We ran DD-PBE0 on HSE06 geometries on the N-Ga pair (Nᵢ–Ga_{Al}) in wurtzite aluminum nitride (charge +2, spin 1/2, about C1 symmetry, nucleus: Al with 4 N at 1.83 to 2.00 Å, 2.48 Å from the atom with the most spin) (remark: the isotropic part lacks core polarization) and found that its isotropic ²⁷Al HFCC is 26.6 MHz and its b(²⁷Al) = (A_∥ − A_iso)/2 is 5.12 MHz. We ran DD-PBE0 on HSE06 geometries on Ca on Al's site next to Ge on Al's site in alpha-Al2O3 (R-3c) (charge -1, spin 1/2, about C3 symmetry, nucleus: Al with 6 O at 1.82 to 1.99 Å, 2.83 Å from the atom with the most spin, mean of 3 alike) (remark: this charge is never the stable one; the isotropic part lacks core polarization) and found that its isotropic ²⁷Al HFCC is -4.49 MHz and its b(²⁷Al) = (A_∥ − A_iso)/2 is 0.48 MHz.